Simulation summary

formula; system; method; remark; initial-state O 1s binding-energy shift (relative to its element's mean in the defect-free film) [eV]; initial-state O 1s binding-energy shift (relative to the same atom without the defect) [eV]
amorphous InGaZnO4 of low density (4.75 g/cm³); "O atom (bonded to 2 In and 1 Ga; 3.18 Å from the defect) at interstitial H (charge +1; as a hydroxyl; nearest metals In at 2.6 Å, In at 2.6 Å, In at 3.0 Å, Ga at 3.0 Å and Zn at 3.3 Å)"; DFT (r2SCAN); "not checked against measurements; a learned potential made the glass; without the cell's charged background, about 0.2 eV higher per unit of positive charge; with the core hole its sign may differ"; 0.18; 0.06
a-In–Ga–Zn–O with cation ratio In:Ga:Zn = 1:3:6; "O atom (bonded to 2 Ga and 2 Zn; 2.74 Å from the defect) at an O vacancy (charge 0; the missing O was bonded to 1 In, 1 Ga and 2 Zn; nearest metals Ga at 1.7 Å, Zn at 1.7 Å, Zn at 1.9 Å, In at 2.8 Å and Ga at 3.5 Å)"; DFT (r2SCAN); "not checked against measurements; a learned potential made the glass; with the core hole its sign may differ"; 0.40; -0.12
a-In–Ga–Zn–O with cation ratio In:Ga:Zn = 3:1:2; "O atom (bonded to 3 In; 2.88 Å from the defect) at an O vacancy (charge 0; the missing O was bonded to 2 In, 1 Ga and 1 Zn; nearest metals Ga at 1.5 Å, In at 1.9 Å, Zn at 2.0 Å, In at 2.6 Å and Ga at 3.0 Å)"; DFT (r2SCAN); "not checked against measurements; a learned potential made the glass; with the core hole its sign may differ"; -0.24; 0.11
amorphous GaZnO_x (Ga/Zn = 1/2); "O atom (bonded to 3 Ga; 3.83 Å from the defect) at interstitial H (charge -1; as a hydroxyl; nearest metals Zn at 2.4 Å, Ga at 2.4 Å, Zn at 2.4 Å, Zn at 2.7 Å and Zn at 2.7 Å)"; DFT (r2SCAN); "not checked against measurements; a learned potential made the glass; metals trap two of the electrons, and in HSE06 such forms are almost never as stable as charge +1; without the cell's charged background, about 0.2 eV higher per unit of positive charge; with the core hole its sign may differ"; 0.22; 0.24
Ga2O3 with an amorphous structure; "O atom (bonded to 4 Ga; 3.17 Å from the defect) at an O vacancy (charge 0; the missing O was bonded to 3 Ga; nearest metals Ga at 1.5 Å, Ga at 1.7 Å, Ga at 2.0 Å, Ga at 2.8 Å and Ga at 3.1 Å)"; DFT (r2SCAN); "not checked against measurements; a learned potential made the glass; with the core hole its sign may differ"; 0.10; -0.20
a-In–Ga–Zn–O with cation ratio In:Ga:Zn = 5:1:3; "O atom (bonded to 2 In and 2 Zn; to 2 In and 3 Zn without the defect; 2.72 Å from the defect) at an O vacancy holding one H (charge -1; as H on metal; the missing O was bonded to 3 In and 1 Zn; nearest metals In at 1.9 Å, Zn at 2.3 Å, In at 2.3 Å, In at 2.5 Å and In at 3.7 Å)"; DFT (r2SCAN); "not checked against measurements; a learned potential made the glass; it may ionize in a larger cell; metals trap two of the electrons, and in HSE06 such forms are almost never as stable as charge +1; without the cell's charged background, about 0.2 eV higher per unit of positive charge; with the core hole its sign may differ"; -0.55; -0.32
a-In–Ga–Zn–O with cation ratio In:Ga:Zn = 1:1:4; "O atom (bonded to 1 In, 1 Ga and 1 Zn; 3.26 Å from the defect) at interstitial H (charge -1; as a hydroxyl; nearest metals Zn at 2.3 Å, In at 2.6 Å, Ga at 2.7 Å, In at 2.8 Å and Ga at 2.8 Å)"; DFT (r2SCAN); "not checked against measurements; a learned potential made the glass; it may ionize in a larger cell; metals trap two of the electrons, and in HSE06 such forms are almost never as stable as charge +1; without the cell's charged background, about 0.2 eV higher per unit of positive charge; with the core hole its sign may differ"; -0.08; -0.14
In2O3 with an amorphous structure; "O atom (bonded to 3 In; 3.12 Å from the defect) at an O vacancy (charge 0; the missing O was bonded to 3 In; nearest metals In at 1.9 Å, In at 2.4 Å, In at 3.1 Å, In at 3.7 Å and In at 3.8 Å)"; DFT (r2SCAN); "not checked against measurements; a learned potential made the glass; the structure isn't a minimum in HSE06; it may ionize in a larger cell; includes a lasting rearrangement of the glass; with the core hole its sign may differ"; -0.06; 0.05
a-In–Ga–Zn–O with cation ratio In:Ga:Zn = 4:2:3; "O atom (bonded to 2 In and 1 Ga; 3.27 Å from the defect) at interstitial H (charge -1; as H on metal; nearest metals Ga at 1.6 Å, Zn at 2.0 Å, In at 2.7 Å, Zn at 3.0 Å and Zn at 3.3 Å)"; DFT (r2SCAN); "not checked against measurements; a learned potential made the glass; usually not the lowest form at this charge; without the cell's charged background, about 0.2 eV higher per unit of positive charge; with the core hole its sign may differ"; -0.15; -0.06
a-In–Ga–Zn–O with cation ratio In:Ga:Zn = 1:1:2; "O atom (bonded to 1 In, 1 Ga and 1 Zn; 3.29 Å from the defect) at an O vacancy (charge 0; the missing O was bonded to 1 In, 1 Ga and 2 Zn; nearest metals In at 1.5 Å, Zn at 2.2 Å, Zn at 2.3 Å, Ga at 2.7 Å and Zn at 3.5 Å)"; DFT (r2SCAN); "not checked against measurements; a learned potential made the glass; with the core hole its sign may differ"; -0.30; -0.04
amorphous InZnO_x (In/Zn = 1/3); "O atom (bonded to 1 In and 3 Zn; 2.80 Å from the defect) at interstitial H (charge -1; as H on metal; nearest metals In at 2.0 Å, In at 2.1 Å, Zn at 2.4 Å, Zn at 2.6 Å and Zn at 2.7 Å)"; DFT (r2SCAN); "not checked against measurements; a learned potential made the glass; usually not the lowest form at this charge; without the cell's charged background, about 0.2 eV higher per unit of positive charge; with the core hole its sign may differ"; 0.35; -0.19
a-In–Ga–Zn–O with cation ratio In:Ga:Zn = 2:1:3; "O atom (bonded to 1 In, 1 Ga and 1 Zn; 3.67 Å from the defect) at an O vacancy (charge 0; the missing O was bonded to 2 In, 1 Ga and 1 Zn; nearest metals Ga at 1.7 Å, In at 2.1 Å, In at 2.4 Å, Zn at 2.7 Å and Zn at 2.9 Å)"; DFT (r2SCAN); "not checked against measurements; a learned potential made the glass; it may ionize in a larger cell; with the core hole its sign may differ"; -0.61; 0.13
amorphous In-Ga-Zn oxide (In:Ga:Zn = 1:3:2); "O atom (bonded to 3 Ga; 3.22 Å from the defect) at interstitial H (charge -1; as H on metal; nearest metals In at 1.8 Å, Zn at 2.0 Å, In at 2.8 Å, Ga at 2.9 Å and Zn at 3.2 Å)"; DFT (r2SCAN); "not checked against measurements; a learned potential made the glass; usually not the lowest form at this charge; without the cell's charged background, about 0.2 eV higher per unit of positive charge; with the core hole its sign may differ"; 0.43; 0.08
a-In–Ga–Zn–O with cation ratio In:Ga:Zn = 3:1:1; "O atom (bonded to 4 In; 3.67 Å from the defect) at an O vacancy holding one H (charge +1; as H on metal; the missing O was bonded to 2 In, 1 Ga and 1 Zn; nearest metals Ga at 1.9 Å, In at 2.4 Å, In at 2.5 Å, Zn at 2.6 Å and In at 3.4 Å)"; DFT (r2SCAN); "not checked against measurements; a learned potential made the glass; without the cell's charged background, about 0.2 eV higher per unit of positive charge; with the core hole its sign may differ"; -0.09; 0.07
amorphous In-Ga-Zn oxide (In:Ga:Zn = 2:1:1); "O atom (bonded to 3 In and 1 Zn; 2.74 Å from the defect) at an O vacancy holding two H (charge +2; as one H on metal and a hydroxyl; the missing O was bonded to 4 In; nearest metals In at 2.0 Å, In at 2.3 Å, In at 2.4 Å, In at 2.7 Å and In at 3.6 Å)"; DFT (r2SCAN); "not checked against measurements; a learned potential made the glass; without the cell's charged background, about 0.2 eV higher per unit of positive charge; with the core hole its sign may differ"; 0.65; 0.39
amorphous In-Zn oxide (In:Zn = 1:5); "O atom (neighbours Zn at 1.97 Å (which has 4 O), Zn at 2.03 Å (5 O), In at 2.21 Å (6 O), In at 2.22 Å (6 O); 3.74 Å from the defect) at an O vacancy (charge +2; the missing O was bonded to 3 In; nearest metals In at 2.1 Å, In at 2.3 Å, In at 2.9 Å, Zn at 2.9 Å and Zn at 3.1 Å)"; DFT (r2SCAN); "not checked against measurements; a learned potential made the glass; includes a lasting rearrangement of the glass; without the cell's charged background, about 0.2 eV higher per unit of positive charge; with the core hole its sign may differ"; -0.55; -0.57
a-In–Ga–Zn–O with cation ratio In:Ga:Zn = 2:2:1; "O atom (bonded to 2 In and 1 Zn; 2.53 Å from the defect) at interstitial H (charge -1; as H on metal; nearest metals In at 1.9 Å, In at 2.0 Å, In at 2.2 Å, Zn at 2.9 Å and Ga at 3.2 Å)"; DFT (r2SCAN); "not checked against measurements; a learned potential made the glass; usually not the lowest form at this charge; without the cell's charged background, about 0.2 eV higher per unit of positive charge; with the core hole its sign may differ"; -0.39; -0.46
amorphous In-Zn oxide (In:Zn = 1:2); "O atom (bonded to 2 In and 3 Zn; 3.88 Å from the defect) at interstitial H (charge -1; as a hydroxyl; nearest metals In at 2.6 Å, Zn at 2.7 Å, In at 2.8 Å, Zn at 2.8 Å and Zn at 2.9 Å)"; DFT (r2SCAN); "not checked against measurements; a learned potential made the glass; metals trap two of the electrons, and in HSE06 such forms are almost never as stable as charge +1; includes a lasting rearrangement of the glass; without the cell's charged background, about 0.2 eV higher per unit of positive charge; with the core hole its sign may differ"; 0.58; -0.06
a-In–Ga–Zn–O with cation ratio In:Ga:Zn = 2:1:2; "O atom (bonded to 1 In, 1 Ga and 1 Zn; to 1 In, 1 Ga and 2 Zn without the defect; 3.30 Å from the defect) at interstitial H (charge +1; as a hydroxyl; nearest metals In at 2.5 Å, Ga at 2.7 Å, In at 2.7 Å, In at 2.9 Å and Ga at 2.9 Å)"; DFT (r2SCAN); "not checked against measurements; a learned potential made the glass; without the cell's charged background, about 0.2 eV higher per unit of positive charge; with the core hole its sign may differ"; 0.19; -0.05
amorphous In-Ga-Zn oxide (In:Ga:Zn = 1:2:1); "O atom (bonded to 1 In, 2 Ga and 1 Zn; 3.96 Å from the defect) at interstitial H (charge -1; as a hydroxyl; nearest metals Ga at 2.4 Å, Zn at 2.5 Å, Zn at 2.5 Å, In at 2.6 Å and Ga at 2.8 Å)"; DFT (r2SCAN); "not checked against measurements; a learned potential made the glass; metals trap two of the electrons, and in HSE06 such forms are almost never as stable as charge +1; without the cell's charged background, about 0.2 eV higher per unit of positive charge; with the core hole its sign may differ"; 0.21; 0.06
amorphous InGaO_x (In/Ga = 3/1); "O atom (bonded to 2 In and 1 Ga; 2.03 Å from the defect) at interstitial H (charge +1; as a hydroxyl; nearest metals In at 2.6 Å, In at 2.7 Å, In at 2.8 Å, Ga at 2.9 Å and In at 3.5 Å)"; DFT (r2SCAN); "not checked against measurements; a learned potential made the glass; without the cell's charged background, about 0.2 eV higher per unit of positive charge; with the core hole its sign may differ"; 0.19; 0.24
amorphous InGaO_x (In/Ga = 1/1); "O atom (bonded to 1 In and 2 Ga; to 2 In and 2 Ga without the defect; 2.45 Å from the defect) at an O vacancy holding two H (charge +2; as one H on metal and a hydroxyl; the missing O was bonded to 1 In and 2 Ga; nearest metals In at 2.0 Å, Ga at 2.2 Å, Ga at 2.2 Å, Ga at 3.2 Å and In at 3.3 Å)"; DFT (r2SCAN); "not checked against measurements; a learned potential made the glass; the structure isn't a minimum in HSE06; without the cell's charged background, about 0.2 eV higher per unit of positive charge; with the core hole its sign may differ"; 0.55; -0.01